* γ-AlTi, Pb(Al) center, 1 in 16: r2SCAN+rVV10 substitutional energy 0.94 eV